DFT results

compound & symmetry & system & theory & result \\
\hline
RbLiZnO2 & P3m1 & - & GGA-PBEsol & lowest optical phonon at the zone centre (negative if imaginary) 84.49 cm⁻¹; mean electronic relative permittivity 3.889; mean lattice thermal conductivity at 300 K 4.966 W/(m K); lattice thermal conductivity across the c axis at 300 K 5.478 W/(m K); lattice thermal conductivity along the c axis at 300 K 3.941 W/(m K); mean lattice thermal conductivity at 300 K with a single isotope of each element 5.031 W/(m K) \\
NiAs-type NbS & - & under biaxial strain of +3% in the (10$\bar{1}$0) plane, other dimensions fixed & MACE-MPA-0 (machine-learned potential) & lowest optical phonon at the zone centre (negative if imaginary) 77.87 cm⁻¹ \\
Sn$_2$CdAs$_2$ & R$\bar{3}$m & [11$\bar{2}$0]–[1$\bar{1}$00] shear strain: +3% & LDA & lowest optical phonon at the zone centre (negative if imaginary) 60.05 cm⁻¹ \\
Cu$_3$AgNi & Imm2 & - & GGA-PBEsol & lowest optical phonon at the zone centre (negative if imaginary) 102.8 cm⁻¹ \\
Gd$_2$Si$_2$O$_7$ & C2/m & -0.75% biaxial strain parallel to (100) & rigid-ion Morse (force field) & lowest optical phonon at the zone centre (negative if imaginary) 92.68 cm⁻¹ \\
Ti$_3$C$_2$N & P$\bar{3}$m1 & +0.8% axial strain in the [1$\bar{1}$00] direction & GFN1-xTB (tight binding) & lowest optical phonon at the zone centre (negative if imaginary) 141.2 cm⁻¹ \\
PdPtFe$_2$ & Cmmm & - & EAM (force field) & lowest optical phonon at the zone centre (negative if imaginary) 52.00 cm⁻¹ \\
In2Al5Sb7 & R3m & on the lattice of In2Ga5Sb7 & GGA-PBEsol & lowest optical phonon at the zone centre (negative if imaginary) 24.05 cm⁻¹ \\
Sb2Se3 & P21/m & - & GGA-PBEsol & lowest optical phonon at the zone centre (negative if imaginary) 39.01 cm⁻¹ \\
Al$_3$Ni$_4$Nb$_2$Ge$_3$ & I4/mmm & pressurized to 20 GPa & GGA-PBEsol & lowest optical phonon at the zone centre (negative if imaginary) 113.7 cm⁻¹ \\
RhPtW & P4/nmm & - & HSE & lowest optical phonon at the zone centre (negative if imaginary) 42.82 cm⁻¹ \\
Rh2ZnAl & Fm-3m & +2% uniaxial strain along [001], other dimensions held & MACE-MPA-0 (machine-learned potential) & lowest optical phonon at the zone centre (negative if imaginary) 170.8 cm⁻¹ \\
Cu2MgTiS2Se2 & Fmm2 & - & GGA-PBEsol & lowest optical phonon at the zone centre (negative if imaginary) 50.92 cm⁻¹ \\
B$_3$AlP$_2$Sb$_2$ & P3m1 & - & HISS & lowest optical phonon at the zone centre (negative if imaginary) 82.70 cm⁻¹ \\
Ni$_2$Ti & Fd$\bar{3}$m & - & PET-OMAD-S (machine-learned potential) & lowest optical phonon at the zone centre (negative if imaginary) 35.44 cm⁻¹ \\
PuCs$_2$Cl$_6$ & P$\bar{3}$m1 & under biaxial strain of +2.4% in the (11$\bar{2}$0) plane, other dimensions fixed & PET-OMat-S (machine-learned potential) & lowest optical phonon at the zone centre (negative if imaginary) 19.71 cm⁻¹ \\
GaAgCa$_2$ & Fm$\bar{3}$m & - & GGA-PBEsol & lowest optical phonon at the zone centre (negative if imaginary) 68.85 cm⁻¹; electron-phonon coupling constant λ 0.427; electrons' mean free path at 300 K 6.488 nm \\
Pd$_2$B & Pnnm & -3.6% biaxial strain parallel to (100) & PET-MAD-S 1.6 (machine-learned potential) & lowest optical phonon at the zone centre (negative if imaginary) 79.89 cm⁻¹ \\
TaNaF$_6$ & Fm$\bar{3}$m & - & HSE & lowest optical phonon at the zone centre (negative if imaginary) 18.89 cm⁻¹ \\
Zn$_2$Mg$_2$Ba & Cmmm & - & HSE & lowest optical phonon at the zone centre (negative if imaginary) 54.59 cm⁻¹ \\
InZn$_2$Hf$_3$ & P4/mmm & - & GGA-PBEsol & lowest optical phonon at the zone centre (negative if imaginary) 63.22 cm⁻¹; resistivity from phonons at 300 K (in the basal plane) 22.39 μΩ cm; resistivity from phonons at 300 K (along c) 47.20 μΩ cm; electron-phonon coupling constant λ 0.395; electrons' mean free path at 300 K 5.179 nm \\
Cu$_8$NbTaTi$_2$ & C2/m & +2% biaxial strain parallel to (010) & GGA-PBEsol & lowest optical phonon at the zone centre (negative if imaginary) 80.57 cm⁻¹ \\
MnV$_3$ & Cmmm & - & r²SCAN & lowest optical phonon at the zone centre (negative if imaginary) 142.6 cm⁻¹ \\
NbAlSr$_2$O$_6$ & I4/m & -2.4% axial strain in the [110] direction & GGA-PBEsol & lowest optical phonon at the zone centre (negative if imaginary) 39.61 cm⁻¹; mean electronic relative permittivity 4.639; long-wavelength refractive index (mean over directions) 2.154 \\